With r²SCAN+rVV10 with HSE06 band edges, we obtain for an aluminum vacancy (VAl) in GaAlSb₂ [R3m, no. 160] a number of unpaired spins in charge state -1 of 0.00, a number of unpaired spins in charge state -2 of 1 and a number of unpaired spins in charge state -3 of 0.00.
With hybrid DFT (HSE06), we obtain for N on O's site in Ba2MgSi2O7 [C2/c] (site 4e at 0 0.33 0.25) a (1+/0) charge transition level above the VBM of 0.80 eV, a (1+/0) charge transition level below the CBM of 5.45 eV, a (0/1−) charge transition level above the VBM of 2.29 eV and a (0/1−) charge transition level below the CBM of 3.96 eV.
With r²SCAN+rVV10, we obtain for an isolated Mn solute atom in platinum ditelluride [P-3m1, no. 164] (remark: it replaces Pt; with a chemical potential of -1.28 eV for the replaced atom) an enthalpy of solution from the pure element of -1.07 eV.
With r²SCAN+rVV10, we obtain for an excess electron self-trapped as a small polaron in GeSeS [P2₁/c, no. 14] (remark: no self-trapped carrier was found) a trapping energy E_trap of 0.00 eV.